Computed values

We ran hybrid DFT (HSE06) on Na interstitial near the SiO2/Si3N4 interface (4.4 Å into the amorphous Si3N4 from interface 2, bonded to 4 N at charge +1, bonded to 4 N at charge -1) (remark: one site in one model) and found that its net spin moment (charge state -1) is 0.00 μB, its length of the Na atom's shortest bond, to N (charge state -1) is 2.276 Å and its intrinsic atomic orbital (IAO) charge of the Na atom (charge state -1) is 0.80 e.